DFT results

When a (1 1 0)-oriented MgPt₂Ta surface (space group No. 123) (8.1 Å film) is calculated with HSE06, the calculated band gap is 0.00 eV.
When a (11-20) film of B₄CaNb (about 8 Å thick, with Ba for the outermost Ca) is calculated with HISS, the calculated band gap is 0.00 eV.
We ran HISS+SOC on K₄Sb₂Zn (space group No. 166) and found that its calculated band gap is 1.50 eV.
When a (110) film of Au₄Si (about 8 Å thick, with Cu for the outermost Au) is calculated with r²SCAN, the calculated band gap is 0.15 eV.